Simulation summary

Pb2SnTiO6 (P4mm, no. 99), +2.4% uniaxial strain along [110], other dimensions held / DFT-PBE / mean distance to the nearest neighbour 2.072 Å / shortest distance from Pb to its first shell of neighbours 2.543 Å / longest distance from Pb to its first shell of neighbours 2.932 Å
SnGeSeTe (R3m, no. 160), +1% biaxial strain in the (11-20) plane / DFT-PBE / calculated band gap 0.35 eV